| compound | symmetry | case | theory | result |
|---|---|---|---|---|
| ScBr2Cl | C2/m, monoclinic | - | r²SCAN | r2SCAN gap without the coupling 3.21 eV |
| Rh9FeNb2 | P4/mmm, tetragonal | - | r²SCAN | magnetisation 0.28 T; spin polarisation at Fermi level 11 % |
| CaSnP2O8 | C2/m, monoclinic | - | r²SCAN | electron density of states mass 0.70 m_e; effective density of conduction states at 300 K 1.5e+19 per cm³; distance to the next conduction band 2.72 eV; hole mass 2.4 m_e; hole density of states mass 4.4 m_e; effective density of valence states at 300 K 2.3e+20 per cm³ |
| Sn2Pb5Ce3 | Cmmm, orthorhombic | recoil-free γ-ray resonance absorption by tin-119 | r²SCAN | isomer shift against CaSnO3 or SnO2 (Sn) 2.21 mm/s; quadrupole splitting (Sn) 1.76 mm/s; field gradient Vzz (Sn) -19.7 ×10²¹ V/m²; field gradient's asymmetry (Sn) 0.69 |
| U2CeK3Se6 | C2/m, monoclinic | - | r2SCAN+rVV10 shifted to the HSE06 gap | refractive index at long wavelengths 2.68; electronic permittivity 7.19; refractive index at 589 nm 2.00; birefringence at long wavelengths 0.662; birefringence at 589 nm 0.382; onset of direct absorption at 1 per μm 1.02 eV |
| SnZr4Se8 | R-3m, rhombohedral | - | r2SCAN+rVV10 | plasma frequency 2.65 eV; rms Fermi velocity 4.27 ×10⁵ m/s; resistivity times mean free path 30.7 ×10⁻¹⁶ Ω m²; lowest plasma frequency 0.50 eV; highest plasma frequency 3.23 eV; resistivity times mean free path along best axis 20.7 ×10⁻¹⁶ Ω m² |
| In2Nb3TiC2 | P3m1, trigonal | - | r²SCAN | permittivity at 633 nm (ε1) 8.0; permittivity at 633 nm (ε2) 17 |
| AgHf2 | I4/mmm, tetragonal | - | r²SCAN | mean interband ε2 from 800 to 2500 nm 30 |
| PtRu2Ta | P4/mmm, tetragonal | - | r²SCAN | colour CIELAB (L*) 82; colour CIELAB (a*) -2; colour CIELAB (b*) -3; colour CIELAB (C*) 3 |
| SnTlNaBr6 | P-31c, trigonal | - | r2SCAN+rVV10 | volume 34.1 Å³ per atom |
| Ga12Zn6Ag | R-3, rhombohedral | - | r²SCAN | absorption of a small sphere in water (400 to 700 nm) 6.1 μm²/μm³; absorption of a small sphere in water (700 to 1350 nm) 1.6 μm²/μm³ |
| FeMnF4 | Pnc2, orthorhombic | - | r2SCAN+U | electron mass (along a) 0.51 m_e; electron mass (along b) 0.54 m_e; electron mass (along c) 0.55 m_e |
| CuRh2Ca2 | Immm, orthorhombic | - | r²SCAN | volume 19.8 Å³ per atom |
| Ni5B2P | I4/mcm | - | r²SCAN | width of hyperbolic range 0.00 eV; mean interband ε2 from 800 to 2500 nm 35 |
| FeV7 | I4/mmm, tetragonal | - | r²SCAN | states at the Fermi level per eV per atom of its element (V 3d) 0.96; states at the Fermi level per eV per atom of its element (Fe 3d) 0.47 |
| Sn5Li2 | P4/mbm, tetragonal | - | r²SCAN | field gradient Vzz (Li) -0.03 ×10²¹ V/m² |